Compound, Space group, System, Functional, Remark, Result
InGaZnO4, P2/m, "F on O's site next to Li on Zn's site, Ga and Zn ordered in rows, charge +1, spin 1/2, on the O site with 3 In and 1 Zn at a mean 2.12 Å, about Cs symmetry, nucleus: O with 1 Ga at 1.93 Å and 3 In at 2.20 to 2.29 Å, 2.73 Å from the atom with the most spin, mean of 2 alike", hybrid DFT (HSE06), -, isotropic ¹⁷O hyperfine coupling a -2.34 MHz; axial ¹⁷O hyperfine coupling b (A∥ = a + 2b) -7.26 MHz; quadrupole coupling eQVzz/h of ¹⁷O -2.04 MHz; field-gradient asymmetry η 0.60; net spin on the atom (in its Voronoi cell) 0.038 electrons; net s spin on the atom (in its PAW sphere) 0.001 electrons
dried a-SiO₂ slab with a free OH coverage of 1.4 nm⁻² and strained Si exposed at the surface, -, "C atom (bonded to H, O and C) of intact adsorbed butanal, surface concentration Γ = 0.69 nm⁻²", r²SCAN+rVV10, "one small patch, and a learned potential made the glass; the surface is metastable, as it has a lower form; at best metastable, as a reacted form is lower", bond length C-H 1.10 Å; bond length C-O 1.24 Å; bond length C-C 1.46 Å; height above the adsorbate-free surface's top heavy atom 1.0 Å
monoclinic HfO₂, "P2₁/c, #14", "W_Hf-Hᵢ pair, charge -1, C1 symmetry, local vibrational mode: the highest of 2, mainly a stretch of W-H", DFT (r2SCAN), -, harmonic wavenumber 2199 cm-1; harmonic wavenumber (D in place of the defect's H) 1561 cm-1
bare Ru(0001), -, "reaction [C5H6O2]H* + Hf(MeCp)2Me(OMe) → [C5H6O2]Hf(MeCp)2(OMe)* + CH4 (Hf(MeCp)2Me(OMe) = methoxo(methyl)bis(methylcyclopentadienyl)hafnium) at a full inhibitor layer of acetylacetone (enol) (bound by Hacac → C5H7O2* + ½ H2; 2.5 per nm²), 1.57 nm² cell, gas at 10 Pa", transition-state theory on r²SCAN+rVV10, not checked against measurements; with estimated vibrations, log10 of the rate constant of desorption of the gaseous product in s⁻¹ (250 °C) 12.4; log10 of the reaction probability per collision (250 °C) -11.0
gas-phase reaction V(NiPr2)4 → V(NHiPr)(NiPr2)3 + propene, -, -, PBE0-D3(BJ), not checked against measurements, reaction enthalpy at 298 K 29.6 kJ/mol; reaction entropy at 298 K and 1 bar 206 J/(mol K)